Simulation summary

Calculations on the reaction RuCp2(g) + 10 NH3(g) → Ru(s) + 10 HCN(g) + 15 H2(g) with ωB97M-V with measured sublimation enthalpies (remark: this method missed its lab check) yield a ΔH_rxn(298 K) of 17.14 eV. Calculations on the reaction RhCp(CO)2(g) + 5 O2(g) → Rh(s) + 5 CO2(g) + 2 CO(g) + 5/2 H2(g) with ωB97M(2) with measured sublimation enthalpies (remark: the same calculation in ωB97M-V missed its lab check) yield a ΔH_rxn(298 K) of -20.41 eV.